First-principles data

r2SCAN on HSE06 geometries run on alpha-quartz silica, germanium replacing silicon (GeSi), charge -1, spin 1/2, about C1 symmetry, nucleus: O with 1 Si at 1.59 Å and 1 Ge at 1.88 Å, 1.88 Å from the atom with the most spin, mean of 2 alike (remark: a lower, rearranged state exists; in a test radical the isotropic part was over 25% off the all-electron value) finished: ¹⁷O A_iso = -143 MHz, ¹⁷O dipolar hyperfine coupling T (A∥ = a_iso + 2T) = -32.0 MHz
PBEsol on HSE06 geometries run on monoclinic hafnia in #14, vacancy–titanium complex (VO–TiHf), charge -1, spin 1/2, on the O site with 3 Hf at a mean 2.08 Å, about C1 symmetry, nucleus: O with 2 Hf at 2.02 to 2.09 Å and 1 Ti at 2.04 Å, 2.04 Å from the atom with the most spin finished: ¹⁷O A_iso = 5.87 MHz, ¹⁷O dipolar hyperfine coupling T (A∥ = a_iso + 2T) = -1.10 MHz, local spin population from Voronoi analysis = 0.014 electrons